Task: estimate the r2SCAN+rVV10 result for a surface Ru atom (bonded to 9 Ru, and to Cl of the adsorbate; 1.2 Å below the adsorbate-free surface's top heavy atom; one of 2 alike) beside reacted SOCl2 (split into OS (on Ru) and 2 × Cl (on Ru)) on (0001) face of ruthenium with 25% of its hcp hollows filled by oxygen in a 2×2 superstructure (adsorbate coverage of 0.99 per nm²) (remark: other products may be lower).
Answer: shortest bond length Ru-Ru 2.57 Å, longest bond length Ru-Ru 2.71 Å and bond length Ru-Cl (to the adsorbate) 2.45 Å